First-principles data

According to rev-vdW-DF2//r²SCAN+rVV10, an inhibitor layer of benzoic acid (bound by PhCOOH + OH* → C7H5O2* + H2O) on a-HfO2 with a surface OH coverage of 6.7 per nm² (1.19 nm² surface unit cell) (remark: r2SCAN+rVV10 missed its lab check on layers' densities and losses; one patch of a glass that a learned potential made) has a reaction energy per added molecule (from 0 to 0.8 per nm²) of -0.57 eV.
At the transition-state theory on r²SCAN+rVV10 level, the reaction [C6H5O]* + Hf(NMe2)4 → NMe2* + [C6H5O]Hf(NMe2)3* (Hf(NMe2)4 = tetrakis(dimethylamido)hafnium) at a full inhibitor layer of phenol (bound by phenol → C6H5O* + ½ H2; 2.7 per nm²) on bare W(110) (1.48 nm² cell, gas at 10 Pa) (remark: not checked against measurements; an unconfirmed saddle; with estimated vibrations) shows a log10 of the prefactor of the reaction from the adsorbed state in s⁻¹ (250 °C) of 8.5 and a log10 of the rate constant of the reaction from the adsorbed state in s⁻¹ (250 °C) of -2.7.
According to RPBE//r²SCAN+rVV10, Si(NCO)4 adsorbed on clean Ru(0001) surface (1.01 nm² surface unit cell) (remark: not checked against measurements) has a molecular adsorption energy (negative if bound) of 0.18 eV.
According to transition-state theory on r²SCAN+rVV10, the reaction [C4H9S]* + MoCl5 → Cl* + [C4H9S]MoCl4* at a full inhibitor layer of butanethiol (bound by BuSH → C4H9S* + ½ H2; 5.6 per nm²) on clean TiN (100) facet (surface cell area 1.78 nm², p = 10 Pa) (remark: not checked against measurements; from a constrained structure, not a true saddle; the adsorbed precursor is ionized, so this holds only at about one per cell; the reference layer relaxed to a lower form; the top may be a constrained point on the way into the layer; the top of the way in, as none of the reaction's own was located; with estimated vibrations) has a log10 of the prefactor of the reaction from the adsorbed state in s⁻¹ (400 °C) of 10.8.
According to transition-state theory on optB88-vdW//r²SCAN+rVV10, N2H4 adsorbed on a full inhibitor layer of acetic acid (bound by AcOH + OH* → C2H3O2* + H2O; 0.7 per nm²) on methyl-functionalized amorphous SiO2 (model of SiOCH) with 2.8 Si-CH3/nm² and 1.4 OH/nm² (1.45 nm² surface unit cell) (remark: r2SCAN+rVV10 missed its lab check on layers' densities and losses; one patch of a glass that a learned potential made; the slab may have a lower form) has a log10 of the rate constant of molecular desorption in s⁻¹ (150 °C) of 11.7 and a log10 of the rate constant of molecular desorption in s⁻¹ (250 °C) of 12.8.
At the transition-state theory on optB88-vdW//r²SCAN+rVV10 level, the reaction MoCl5 → MoCl5* (between the inhibitors) at a full inhibitor layer of aniline (bound by aniline → C6H6N* + ½ H2; 3.7 per nm²) on clean Cu(110) surface (surface cell area 1.08 nm², p = 10 Pa) (remark: not checked against measurements; each molecule is taken to wait as the bound ion; from a constrained structure, not a true saddle; the adsorbed precursor is ionized, so this holds only at about one per cell; the product can fall back, so it assumes a further step that takes 1 s; the top may be a constrained point on the way into the layer; with estimated vibrations) shows a log10 of the net rate per site in s⁻¹, ignoring competing reactions (250 °C) of -3.5, a log10 of the net rate per site in s⁻¹, ignoring competing reactions (400 °C) of -5.8 and a log10 of the net rate per site in s⁻¹, ignoring competing reactions (550 °C) of -7.4.